Calculated properties

- Al adatom on Rh(111) already carrying 9.9 AlCl species/nm², lateral cell area: 1.01 nm²: rev-vdW-DF2 (remark: the layer rearranges into a higher form than its reference, and a lower one may exist) shortest Al–Rh bond length between adsorbate and surface 2.43 angstrom